- zinc-blende GaAs (F-43m), Si on Ga's site next to a vacancy of Ga, charge -2, atom: As with 3 Ga at 2.42 Å, 2.2 Å from the defect: r2SCAN ΔSCF (remark: such values missed their lab check; one k-point can split like atoms by about 0.3 eV) core-level As 3d binding-energy shift (relative to the perfect crystal) -1.16 eV, initial-state part of the As 3d shift (relative to the perfect crystal) -1.15 eV, final-state (screening) part of the As 3d shift (relative to the perfect crystal) -0.01 eV